compound	system	theory	remark	result
the reaction H2* → 2 H* on Mo(110) precovered with 2.9 (CH3)3CN per nm²	1.75 nm² cell	harmonic transition-state theory on rev-vdW-DF2	this method missed its lab check on clean surfaces' barriers; an adsorbed state may be short-lived; it may split as it lands	log10(kf/s⁻¹) at 200 °C 12.9; log10(kf/s⁻¹) at 300 °C 12.9; log10(kf/s⁻¹) at 400 °C 12.9
CH3* → CH2* + H* on Ru(0001)	-	harmonic transition-state theory on optB88-vdW//rev-vdW-DF2	the same calculation in rev-vdW-DF2 missed its lab check on barriers	log10(kf/s⁻¹) at 200 °C 8.8; log10(kf/s⁻¹) at 300 °C 9.6; log10(kf/s⁻¹) at 400 °C 10.1; log10 of the site-normalized backward rate constant in s⁻¹ at unit coverages, 300 °C 7.5